Simulation summary

When Mg3Ni2In7 [Cmmm] is calculated with r2SCAN meta-GGA, the resistivity times mean free path along worst axis is 13.4 ×10⁻¹⁶ Ω m².
We ran r2SCAN meta-GGA on ZnSiAsP [I212121, #24] and found that its field gradient Vzz (As) is -13.7 ×10²¹ V/m², its field gradient's asymmetry (As) is 0.86, its quadrupole coupling size (As) is 103 MHz, its highest NQR line (As) is 57.3 MHz, its field gradient Vzz (P) is -5.66 ×10²¹ V/m² and its field gradient's asymmetry (P) is 0.81.
We ran r2SCAN+rVV10 on GeSbP [Pm, #6] and found that its energy above hull is 82 meV/atom, its cohesive energy is 3.40 eV/atom, its density is 4.90 g/cm³ and its formation energy with spin-orbit coupling is 0.070 eV/atom.
When LiSiBO4 [I-4] is calculated with r2SCAN shifted to the HSE06 gap, the onset of direct absorption at 1 per μm is 9.12 eV, the calculated onset above band gap is 0.53 eV, the onset of direct absorption at 10 per μm is 9.78 eV, the direct absorption at 589 nm is 0.00 per μm and the efficiency of an ideal solar cell 0.5 μm thick by direct absorption is 0.0 %.
When La3HfAs4 (lanthanum hafnium arsenide) [Cmmm, #65] is calculated with r2SCAN+rVV10, the electrons per atom (filled shells, As 4p) is 3.8 and the band centre from the Fermi level (filled shells, As 4p) is -2.69 eV.
We ran r2SCAN+U on In2CrPuO8 (indium chromium plutonium oxide) [Cmmm, #65] and found that its magnetisation is 0.31 T.
We ran r2SCAN meta-GGA on Ac2MgH8 (actinium magnesium hydride) [Imm2, #44] and found that its distance to the next valence band is 0.36 eV.
We ran r2SCAN meta-GGA on intermetallic YSc2Cu [Pnma, #62] and found that its states at the Fermi level per eV per atom of its element (Y 4d) is 0.60, its states at the Fermi level per eV per atom of its element (Sc 3d) is 0.67 and its states at the Fermi level per eV per atom of its element (Cu 3d) is 0.055.